Computed values

La2PdGa3 (Pmc2_1, orthorhombic), spin-orbit: if heavy by isotropic Eliashberg theory in r2SCAN => T_c from the isotropic Eliashberg equations using r2SCAN with any SOC correction applied 3.2 K
Lu2V2O7 (C2/m, monoclinic) by an independent-particle absorption spectrum (r2SCAN, shifted to HSE06's gap) => long-wavelength birefringence in the independent-particle approximation 1.348, polarization anisotropy of the absorption onset 0.05 eV, zero-frequency IPA refractive index n(0) 2.61, ion-clamped dielectric constant within the independent-particle approximation (IPA) 6.83, theoretical maximum solar cell efficiency for a film 50 nm thick 16.7 %, theoretical absorption onset offset E_onset − E_g 0.21 eV